GdCd2 in P6/mmm, (10-11) surface, ending in Cd over Gd by DFT-r2SCAN → electron work function 3.54 eV
calcium magnesium pyrophosphate in #2, (100) surface, outermost layer O, subsurface O by DFT-r2SCAN → surface energy per unit area 0.59 J m-2